Calculated properties

| Crystal | Space group | Method | Volume [Å³ per atom] |
|---|---|---|---|
| Y$_{4}$IrGe$_{3}$ | Pmm2 | r2SCAN | 22.6 |
| Ca$_{8}$NiC | P$\bar{3}$m1 | r2SCAN | 34.5 |
| KCdBi | P6$_{3}$/mmc | r2SCAN | 37.1 |
| Li$_{2}$CoI$_{4}$ | I$\bar{4}$2m | r²SCAN+U+rVV10 | 34.2 |
| KAu$_{4}$Ga | Cmcm | r2SCAN | 22.5 |
| CaLa$_{2}$HfO$_{6}$ | R3 | HSE06 | 14.9 |
| Ba2AgBi | Fm-3m | r²SCAN+rVV10 | 36.3 |
| Mg2Cd2SeS3 | P-4m2 | r²SCAN+rVV10 | 24.5 |